First-principles data

Task: estimate the r²SCAN+rVV10 result for CrAlF6 (space group R-3).
Answer: theoretical largest energy gap near the Fermi level 3.445 eV and theoretical energy separation between the highest filled and lowest empty states 3.445 eV

Task: estimate the BLYP result for a Bi$_{\mathrm{Zn}}$ center in ZnSeO$_{3}$ (space group Pnma) (1 in 8).
Answer: theoretical largest energy gap near the Fermi level 2.539 eV and theoretical energy separation between the highest filled and lowest empty states 0.123 eV

Task: estimate the DFT-HSE06 result for a Sb$_{\mathrm{Pt}}$ center in a sheet of MnPt$_{3}$O$_{8}$ (1 in 9) (remark: doubtful: the cell may not be fully relaxed).
Answer: theoretical largest energy gap near the Fermi level 0.937 eV, theoretical energy separation between the highest filled and lowest empty states 0.635 eV and largest local magnetic moment (spin contribution) 3.477 Bohr magnetons

Q: What does DD-r²SCANH give for Nb substituting for Si in orthorhombic Ba2SiO4 (space group Pnma) (1 in 4)?
A: The theoretical largest energy gap near the Fermi level is 3.392 eV, the theoretical energy separation between the highest filled and lowest empty states is 3.063 eV, the net magnetic moment of the simulation cell (spin only) is 1 Bohr magnetons and the largest local magnetic moment (spin contribution) is 0.486 Bohr magnetons.